Simulation summary

PbCd4S4Se in I-4m2, -1.5% biaxial strain in the (100) plane by LDA (remark: doubtful) -> hole effective mass (harmonic mean over directions) 1.372 mₑ
LiHF2 in No. 166 by HSE06@PBE -> calculated band-gap energy 10.27 eV